Simulation summary

| compound | symmetry | method | result |
|---|---|---|---|
| Pt2GeSi | P21/m | HSE06 | computed energy gap 0.00 eV |
| LuRh3C | Pm-3m | r2SCAN | ε2^inter(0.5 eV) 19; ε2^inter(0.75 eV) 23; ε2^inter(1 eV) 32; ε2^inter(1.25 eV) 32; ε2^inter(1.5 eV) 21; ε2^inter(2 eV) 22 |
| NiTeF2 | R-3m | r²SCAN+U+rVV10 | spectral reflectance R(λ) at 450 nm 53 %; spectral reflectance R(λ) at 550 nm 33 %; spectral reflectance R(λ) at 633 nm 65 %; spectral reflectance R(λ) at 650 nm 66 % |
| tetragonal Pd₅SbP | P4/mmm | r2SCAN | D(EF) with spin-orbit interaction 0.55 per eV per atom |
| orthorhombic La₂Pt₅Si | Imm2 | r2SCAN | bulk modulus B0 125 GPa |
| trigonal TlScGeI₆ | P312 | r²SCAN+rVV10 | avg. Bader vol. (Tl) 32.8 Å3; avg. Bader vol. (Sc) 11.5 Å3; avg. Bader vol. (Ge) 19.0 Å3; avg. Bader vol. (I) 48.9 Å3 |
| monoclinic MgPSeS₂ | C2/m | r²SCAN+rVV10 | effective hole mass along a direction 2° from the a axis 0.64 m_e; b-axis hole effective mass 0.80 m_e; hole effective mass at 2° from the c* axis 8.0 m_e |
| tetragonal SrYIn | P4/nmm | r2SCAN | EFG tensor eigenvalue Vzz for Sr 0.41 ×10²¹ V/m²; (Vxx − Vyy)/Vzz at the Sr site 0.00; abs(CQ) for Sr 3.02 MHz; highest ν_NQR(Sr) 0.503 MHz; EFG tensor eigenvalue Vzz for Y 2.81 ×10²¹ V/m²; (Vxx − Vyy)/Vzz at the Y site 0.00 |
| Ta4W3Fe | Pmmm | r2SCAN | D(EF) with spin-orbit interaction 0.49 per eV per atom; E_coh (SOC) 7.24 eV/atom |
| tetragonal trirutile CrTa₂O₆ | - | r²SCAN+U | 3d-projected electron count per Cr site in the occupied bands 4.2; Cr 3d-band center vs. EF (occupied states) -4.05 eV; 5d-projected electron count per Ta site in the occupied bands 2.4; Ta 5d-band center vs. EF (occupied states) -7.24 eV; 2p-projected electron count per O site in the occupied bands 4.9; O 2p-band center vs. EF (occupied states) -6.40 eV |
| ZrMoMn | Imma | r2SCAN | second-order elastic constant C11 306 GPa; second-order elastic constant C12 93.1 GPa; second-order elastic constant C13 112 GPa; second-order elastic constant C22 248 GPa; second-order elastic constant C23 85.1 GPa; second-order elastic constant C33 224 GPa |
| ReO3-type WO₃ | - | r2SCAN | mean Bader charge on tungsten atoms 3.26 e; mean Bader charge on oxygen atoms -1.09 e |
| LiSiON | Pca21 | r2SCAN | second-order elastic constant C11 261 GPa; second-order elastic constant C12 52.4 GPa; second-order elastic constant C13 43.9 GPa; second-order elastic constant C22 179 GPa; second-order elastic constant C23 47.6 GPa; second-order elastic constant C33 298 GPa |
| tetragonal Ti₄CuZn₃ | P4/mmm | r2SCAN | avg. Bader vol. (Ti) 12.0 Å3; avg. Bader vol. (Cu) 18.0 Å3; avg. Bader vol. (Zn) 18.2 Å3 |
| orthorhombic La₂HfCo | Pnma | r2SCAN | abs. cross section per particle volume (small sphere in water, 400–700 nm) 13 μm²/μm³; abs. cross section per particle volume (small sphere in water, 700–1350 nm) 3.9 μm²/μm³ |
| orthorhombic Y₂ScAu | Imm2 | r2SCAN | Y-4d N(EF) per eV per Y atom 0.85; Sc-3d N(EF) per eV per Sc atom 0.94; Au-5d N(EF) per eV per Au atom 0.086 |
| tetragonal DyCuOSe | P4/nmm | r2SCAN | second-order elastic constant C11 196 GPa; second-order elastic constant C12 55.1 GPa; second-order elastic constant C13 60.8 GPa; second-order elastic constant C33 118 GPa; second-order elastic constant C44 29.0 GPa; second-order elastic constant C66 50.7 GPa |
| orthorhombic ordered Cs₀.₅Li₀.₅NdSe₂ | Cmcm | r²SCAN+rVV10 | ΔEf -1.99 eV/atom |
| C14 Laves phase TaCo₂ | - | r2SCAN | volume magnetization μ0M 0.96 T; spin polarization at the Fermi level 10 % |
| triclinic C₇H₁₁NO₈Sr | P1̄ | r²SCAN+rVV10 | effective electron mass at 16° to the [110] direction 9.9 m_e; effective electron mass at 5° to the [11̄0] direction 21 m_e |
| orthorhombic La₃Ag₂Zn₂ | Immm | r2SCAN | computed energy gap 0.00 eV |
| rhombohedral ordered Mg₁.₅Zn₃.₅Al | R3̄m | r2SCAN | L* value 90; a* coordinate in CIELAB color space 1; b* value -1; C* 1 |
| orthorhombic LaAuIn₄ | Cmcm | r2SCAN | ΔEf -0.52 eV/atom |
| monoclinic CrNi₆Rh₂ | C2/m | r2SCAN | N(EF) 1.03 per eV per atom |